First-principles data

Formula & System & Theory & Si-Ge Wiberg bond order (bond to the leaving group) & Intrinsic atomic orbital charge on the central Si [e] & Intrinsic atomic orbital charge on the leaving Ge [e] & Si-O Wiberg bond order (forming bond) \\
\hline
first transition state in the aqueous oxidation of the Si-Ge bond of SiH2(GeH3)-GeH3 (a cluster model of SiGe) by ClO⁻ & 3 further explicit waters, etchant at 1 mol/L, multistep oxidation; at this point: Si-O forms & ωB97M-V/SMD//B3LYP-D4 & 0.96 & 0.41 & 0.20 & 0.17 \\